Simulation summary

formula & symmetry & case & theory & remark & result \\
\hline
tetragonal Na3SbS4 & P-421c & neutral Sb vacancy, 32-atom cell & SCAN+rVV10 & - & net spin moment of the cell 2.997 μB; largest spin moment on one atom 0.409 μB \\
Mg$_{2}$Cd$_{2}$Zn$_{4}$AsTe$_{7}$ & #1 & dopants close together & DFT (PBEsol) & doubtful & net spin moment of the cell 0.169 μB; largest spin moment on one atom 0.014 μB; interaction energy of the pair (negative for attraction) 0.006 eV \\
CrPtPd$_{6}$ & #123 & neutral vacant Pd site (Va$_{\mathrm{Pd}}$) (site 2 of 2), periodic cell with 32 atoms & r2SCAN+rVV10 & doubtful & net spin moment of the cell 8.483 μB \\
Pb$_{3}$Hf$_{2}$SnO$_{9}$ & #156 & neutral vacant Hf site (Va$_{\mathrm{Hf}}$) (site 1 of 2), periodic cell with 30 atoms & SCAN+rVV10 & doubtful: the moment doesn't fit the electron count, so bands are partly filled on this k-mesh & net spin moment of the cell 3.132 μB; largest spin moment on one atom 0.879 μB \\
pyrite-type PtP$_{2}$ & - & neutral vacant P site (Va$_{\mathrm{P}}$), periodic cell with 24 atoms & mBJ & - & net spin moment of the cell 1 μB; largest spin moment on one atom 0.340 μB \\
NbS3-I & P-1 & Mn substituting for Nb (site 2 of 2), 1 in 8 & GAM & - & net spin moment of the cell 4 μB; largest spin moment on one atom 3.998 μB \\
beta-MgMoO4 & C2/m & Cu substituting for Mo (site 1 of 2), 1 in 4 & LDA+U+SOC & - & net spin moment of the cell 3.001 μB; largest spin moment on one atom 0.805 μB; largest orbital moment on one atom, in size 0.002 μB \\
Rh2O3(II)-type Al$_{2}$O$_{3}$ & - & vanadium at the Al position, 1-in-16 replacement & DFT (r2SCAN) & - & net spin moment of the cell 2 μB \\
Mn$_{2}$HfWO$_{8}$ & #65 & S at the O position (S$_{\mathrm{O}}$) (next to 2 Mn and 1 W), 1-in-16 replacement & B3LYP & not the ground state & net spin moment of the cell 16 μB; largest spin moment on one atom 3.736 μB \\
I3 K2 Rb1 & P-3m1 & neutral I vacancy defect (next to 3 K and 3 Rb), 24-atom cell & r2SCAN+D3(BJ)-ATM & - & net spin moment of the cell 1 μB; largest spin moment on one atom 0.028 μB \\
ordered CdSe$_{0.125}$Te$_{0.875}$ & #156 & Bi at the Te position (Bi$_{\mathrm{Te}}$) (site 1 of 7), 1-in-21 replacement & r2SCAN0 & doubtful & net spin moment of the cell 0.000 μB; largest spin moment on one atom 0.000 μB \\
HgIn$_{4}$P$_{4}$S & #160 & Sb at the S position (Sb$_{\mathrm{S}}$), 1-in-4 replacement & r2SCAN+D3(BJ)-ATM & doubtful: the moment doesn't fit the electron count, so bands are partly filled on this k-mesh & net spin moment of the cell 0.778 μB; largest spin moment on one atom 0.213 μB \\
gamma′-Ni$_{3}$Al & #221 & Pb at the Ni position (Pb$_{\mathrm{Ni}}$), 8.33% Pb-doped & DFT (r2SCAN) & - & net spin moment of the cell 0.000 μB; largest spin moment on one atom 0.000 μB \\
cubic La2O3 & Ia-3 & Cd substituting for La (site 1 of 2), 1 in 16 & r2SCAN+D3(BJ) & - & net spin moment of the cell 1 μB; largest spin moment on one atom 0.139 μB \\
Ga$_{3}$Al$_{2}$As$_{3}$Sb$_{2}$ & #44 & neutral As self-interstitial (As$_{\mathrm{i}}$), periodic cell with 30 atoms & r2SCAN+D3(BJ) & doubtful & net spin moment of the cell 0.428 μB; largest spin moment on one atom 0.067 μB \\
InGa$_{2}$Al$_{4}$N$_{7}$ & #160 & neutral vacant N site (Va$_{\mathrm{N}}$) (site 4 of 7), periodic cell with 42 atoms & optB88-vdW & - & net spin moment of the cell 1 μB; largest spin moment on one atom 0.104 μB \\
Mg$_{2}$HgZnS$_{4}$ & #156 & Tl at the Hg position (Tl$_{\mathrm{Hg}}$), 1-in-4 replacement & hybrid DFT (HSE06) & doubtful & net spin moment of the cell 0.500 μB; largest spin moment on one atom 0.131 μB \\
WMoS3Te & R3m & Bi substituting for Te, 1 in 4 & DFT (PBEsol) & doubtful: the moment doesn't fit the electron count, so bands are partly filled on this k-mesh & net spin moment of the cell 0.601 μB; largest spin moment on one atom 0.109 μB \\
CsRb$_{2}$IrO$_{4}$ & #119 & N at the O position (N$_{\mathrm{O}}$), 1-in-16 replacement & DFT (PBEsol) & - & net spin moment of the cell 5 μB; largest spin moment on one atom 0.741 μB \\
WO3 & P-421m & Sc substituting for W, 1 in 8 & DFT (PBEsol) & - & net spin moment of the cell 2.994 μB; largest spin moment on one atom 0.645 μB \\
Na2LiTaS4 & P-42m & Mo substituting for Ta, 1 in 4 & DFT (PBEsol) & - & net spin moment of the cell 1.001 μB; largest spin moment on one atom 0.670 μB \\
CsNaPbF$_{6}$ & #149 & neutral vacant F site (Va$_{\mathrm{F}}$), periodic cell with 27 atoms & AM05 & - & net spin moment of the cell 1 μB; largest spin moment on one atom 0.334 μB \\
Ba2FeTaO6 & Fm-3m & Sn substituting for Fe, 1 in 4 & r2SCAN+rVV10 & not the ground state & net spin moment of the cell 14 μB; largest spin moment on one atom 3.957 μB \\
Li$_{3}$VOF$_{5}$ & #1 & neutral vacant Li site (Va$_{\mathrm{Li}}$) (site 2 of 3), periodic cell with 30 atoms & MS-B86bl & - & net spin moment of the cell 2 μB; largest spin moment on one atom 0.756 μB \\
spinel ZnGa2O4 & Fd-3m & Se substituting for Ga, 1 in 8 & GAM & - & net spin moment of the cell 0.998 μB; largest spin moment on one atom 0.429 μB \\
cubic KTaO$_{3}$ & - & P at the O position (P$_{\mathrm{O}}$), 1-in-24 replacement & mBEEF & - & net spin moment of the cell 1 μB; largest spin moment on one atom 0.369 μB \\
delafossite YCuO2 & R-3m & Cd substituting for Cu, 1 in 7 & DFT (PBEsol) & doubtful & net spin moment of the cell 0.482 μB; largest spin moment on one atom 0.057 μB \\
NaLi$_{2}$Sb & #225 & neutral Li-on-Sb antisite defect (Li$_{\mathrm{Sb}}$), periodic cell with 32 atoms & DFT (r2SCAN) & doubtful & net spin moment of the cell 2 μB; largest spin moment on one atom 0.320 μB \\
MoOBr$_{4}$ & #79 & F at the O position (F$_{\mathrm{O}}$), 1-in-5 replacement & rVV10 & doubtful: the moment doesn't fit the electron count, so bands are partly filled on this k-mesh & net spin moment of the cell 0.795 μB; largest spin moment on one atom 0.180 μB \\
SrHfV2O8 & P-3m1 & neutral V interstitial, 36-atom cell & MS-B86bl & - & net spin moment of the cell 5.001 μB; largest spin moment on one atom 1.982 μB \\
LiVN$_{2}$ & #122 & neutral vacant Li site (Va$_{\mathrm{Li}}$), periodic cell with 40 atoms & r2SCAN+rVV10 & - & net spin moment of the cell 1 μB; largest spin moment on one atom 0.094 μB \\
Mg$_{3}$NbCo$_{8}$ & #156 & neutral vacant Mg site (Va$_{\mathrm{Mg}}$) (next to 12 Co, 1 Mg and 3 Nb), periodic cell with 36 atoms & DFT (PBEsol) & doubtful & net spin moment of the cell 25.41 μB \\